crystal & space group & case & theory & electron affinity [eV] & observed \\
\hline
Y$_{2}$CSe & R-3m, No. 166 & (11-20) slab, t$_{film}$ = 3.7 Å & PBEsol & 2.2 & - \\
Hf3S4Se2 & - & sheet & PBE & 5.0 & - \\
CdTeMoO6 & P-421m & sheet, 2 layers & PBE+D3(BJ) & 4.9 & - \\
HfZrO$_{4}$ & P2$_{1}$/m, No. 11 & (010) slab, t$_{film}$ = 6.9 Å & PBEsol & 2.6 & - \\
Zn$_{4}$CdSe$_{5}$ & R3m, No. 160 & (11-20) slab, t$_{film}$ = 8.1 Å & LDA & 4.1 & - \\
ZnCdSSe & R3m, No. 160 & (11-20) slab, t$_{film}$ = 8.1 Å & PBE+D3(BJ) & 4.1 & - \\
chalcopyrite copper indium selenide & I-42d, No. 122 & (110) slab, t$_{film}$ = 10.2 Å & PBE+D3(BJ) & 4.4 & CuInSe2 (I-42d): electron affinity = 4.58 eV \\
ZrHfSe$_{4}$ & C2/m, No. 12 & nanosheet, 1-layer slab & HSEsol & 5.0 & - \\
HgCdTe$_{2}$ & P3m1, No. 156 & (11-20) slab, t$_{film}$ = 6.9 Å & HSE06 & 3.7 & - \\
AlGaN$_{2}$ & P3m1, No. 156 & (11-20) slab, t$_{film}$ = 9.4 Å & HSE06@PBE & 3.1 & - \\
Sn$_{2}$GeSe$_{6}$ & R-3, No. 148 & nanosheet, 3L & PBE+D3(BJ) & 5.4 & - \\
beta-TaNO & - & (010) slab, t$_{film}$ = 5.0 Å & HSE06@PBE & 2.3 & - \\
rutile germanium oxide & - & (001) slab, t$_{film}$ = 5.8 Å & PBEsol+D3(BJ) & 5.7 & - \\
gallia (Ga$_{2}$O$_{3}$) & - & (0001)-oriented film, slab thickness of about 9 Å & PBE & 4.2 & - \\
PtSnSe$_{4}$ & P2/m, No. 10 & nanosheet, 1-layer slab & LDA & 4.8 & - \\
Al$_{2}$AsSb & R3m, No. 160 & (11-20) slab, t$_{film}$ = 6.3 Å & PBEsol & 5.0 & - \\
germanium monotelluride (GeTe) & - & (10-10)-oriented film, roughly 7 Å in thickness, outermost Te sites occupied by S & r²SCAN+SOC & 4.7 & - \\
WTiO$_{5}$ & Pmn2$_{1}$, No. 31 & (100) slab, t$_{film}$ = 5.7 Å & PBEsol & 5.4 & - \\
dizinc stannate (Zn$_{2}$SnO$_{4}$) & Pbam, No. 55 & (010) slab, t$_{film}$ = 9.7 Å & PBE & 4.9 & Zn2SnO4 (Fd-3m): electron affinity = 4.1 eV \\
Cs$_{3}$BrI$_{2}$ & Cmmm, No. 65 & (100) slab, t$_{film}$ = 6.3 Å & PW91 & 1.6 & - \\
MgKAs & P6$_{3}$mc, No. 186 & (11-20) slab, t$_{film}$ = 4.5 Å & revPBE+D3 & 1.2 & - \\
HfSiC$_{2}$ & P3m1, No. 156 & (11-20) slab, t$_{film}$ = 8.2 Å & PBEsol & 3.2 & - \\
rutile SnO2 & P42/mnm & (100) surface, 14.5 Å film & PBE & 6.7 & SnO2 (P42/mnm): electron affinity = 4.8 eV \\
Al$_{3}$Ga$_{2}$As$_{5}$ & Cm, No. 8 & (11-20) slab, t$_{film}$ = 6.0 Å & r²SCAN & 4.9 & - \\